When KSrP (#216) is calculated with rSCAN (remark: doubtful), the m_h* (harmonic average over directions) is 1.447 m_0.
We ran PBEsol on YIn2GaO6 (#187) (remark: doubtful) and found that its m_h* (harmonic average over directions) is 1.833 m_0.
When Au2Al2SeS3 (#8) is calculated with LDA (remark: doubtful), the m_h* (harmonic average over directions) is 0.610 m_0.
We ran PBEsol on Mg5S4Se (R3m) and found that its m_h* (harmonic average over directions) is 0.691 m_0, its isotropic shear modulus μ (Hill approximation) is 17.43 GPa, its VRH Young's modulus is 47.33 GPa, its C11 is 85.11 GPa and its C12 is 43.35 GPa.
When TaTe2H (#160) is calculated with LDA (remark: doubtful), the m_h* (harmonic average over directions) is 0.372 m_0.
When RbSnAs (R3m) is calculated with rMS-RPBEl, the m_h* (harmonic average over directions) is 0.362 m_0.
When CaIn2Te4 (#66) is calculated with PBEsol, the m_h* (harmonic average over directions) is 0.392 m_0, the isotropic shear modulus μ (Hill approximation) is 14.00 GPa, the VRH Young's modulus is 36.07 GPa, the Poisson's ratio ν_H in the Hill approximation is 0.288 and the polycrystalline longitudinal elastic wave velocity v_l is 2.892 km/s.
When Na2SiTeO6 (R3) is calculated with r2SCAN (remark: doubtful), the m_h* (harmonic average over directions) is 5.531 m_0.
When CuAgGa2Br8 (C2) is calculated with PBEsol+D3(BJ) (remark: doubtful), the m_h* (harmonic average over directions) is 2.033 m_0.
We ran r2SCAN on LiCuGa2SeS3 (#8) (remark: doubtful) and found that its m_h* (harmonic average over directions) is 0.671 m_0.
We ran LDA on Mg2GeSiAs4 (I-4) and found that its m_h* (harmonic average over directions) is 0.198 m_0.
When TiSiC2 (#115) is calculated with PBEsol (remark: doubtful: the gap is so narrow that the bands may be inverted), the m_h* (harmonic average over directions) is 0.741 m_0.
We ran mBEEF on MgCdZn2Se4 (#111) and found that its m_h* (harmonic average over directions) is 0.403 m_0.
We ran LMBJ on SnGe2SiS8 (#81) (remark: doubtful) and found that its m_h* (harmonic average over directions) is 2.012 m_0.
When GeSiS4 (#82) is calculated with HSE06 (remark: doubtful), the m_h* (harmonic average over directions) is 1.220 m_0.
We ran TASK on Pb2LaNbO6 (#87) and found that its m_h* (harmonic average over directions) is 0.691 m_0.
When BaCa2Bi2 (#164) is calculated with HLE17, the m_h* (harmonic average over directions) is 0.548 m_0.
When PbAl2HfSe6 (#148) is calculated with PBEsol (remark: doubtful), the m_h* (harmonic average over directions) is 0.330 m_0.
When Cs2AlF5 (#123) is calculated with mTASK, the m_h* (harmonic average over directions) is 5.359 m_0.
When NBrCl (#2) is calculated with GLLB-SC (remark: doubtful), the m_h* (harmonic average over directions) is 2.196 m_0.
We ran WC on CsBiSTe (#160) (remark: doubtful) and found that its m_h* (harmonic average over directions) is 0.668 m_0.
When BaSn2Te3 (#164) is calculated with AM05, the m_h* (harmonic average over directions) is 0.177 m_0.
We ran PBEsol on Cs2AcLaS4 (#10) (remark: doubtful) and found that its m_h* (harmonic average over directions) is 1.722 m_0.
We ran SCAN+rVV10 on Li2BaP2 (#139) and found that its m_h* (harmonic average over directions) is 0.509 m_0.
When CaInAsO (#186) is calculated with PBEsol, the m_h* (harmonic average over directions) is 0.197 m_0, the isotropic shear modulus μ (Hill approximation) is 30.15 GPa, the VRH Young's modulus is 77.42 GPa, the C11 is 114.0 GPa and the C12 is 45.57 GPa.
When In3Ga2P3As2 (#160) is calculated with r2SCAN, the m_h* (harmonic average over directions) is 0.140 m_0, the isotropic shear modulus μ (Hill approximation) is 36.71 GPa, the VRH Young's modulus is 93.38 GPa, the C11 is 121.0 GPa and the C12 is 41.46 GPa.
We ran rSCAN on K2AuI (#225) and found that its m_h* (harmonic average over directions) is 0.605 m_0.
When Y2O2ClI (P4mm) is calculated with r2SCAN (remark: doubtful), the m_h* (harmonic average over directions) is 0.721 m_0.
When Ba2SrW2O9 (#166) is calculated with r2SCAN+D3(BJ) (remark: doubtful), the m_h* (harmonic average over directions) is 1.653 m_0.
We ran r2SCAN on Li2PbGeS3Se (Cm) (remark: doubtful) and found that its m_h* (harmonic average over directions) is 0.533 m_0.
We ran mTASK on Sr2Ta2O7 (#12) and found that its m_h* (harmonic average over directions) is 1.970 m_0.
When CaOF (#12) is calculated with r2SCAN+D3(BJ) (remark: doubtful), the m_h* (harmonic average over directions) is 7.697 m_0.